MACE-MPA-0 (machine-learned potential) gives a two-dimensional structure of FeNi₃I₄Br₄ (remark: doubtful: the cell and its end members may not have kept one structure) a mixing energy relative to isostructural NiIBr and FeIBr sheets of -0.393 meV/atom.